| crystal | space group | system | method | result |
|---|---|---|---|---|
| TaNb3W2Mo6 | Immm | at 12 GPa | DFT (r2SCAN) | longest Nb bond length in the first coordination shell 2.753 Å; relative change in volume ΔV/V_0 -4.304 % |
| Ba3SiS4O | R3m | at 0.5 GPa | hybrid DFT (HSE06) | calculated band gap 3.90 eV |